Computed values

Task: estimate the r2SCAN meta-GGA result for CeZnAsO (space group P4/nmm).
Answer: magnetization 0.16 T and spin polarization ratio at the Fermi level 90 %

Q: What does r²SCAN+rVV10 give for ordered Ba₁.₅Sr₀.₅Au (space group C2/m)?
A: The magnetization is 0.011 T and the spin polarization ratio at the Fermi level is 3 %.

Task: estimate the r2SCAN meta-GGA result for Fe₄B₃ (iron boride) (space group C2/c).
Answer: magnetization 1.66 T and spin polarization ratio at the Fermi level -25 %

Q: What does r²SCAN+U give for CaCrF₅ (calcium chromium fluoride) (space group P2₁2₁2₁)?
A: The magnetization is 0.39 T.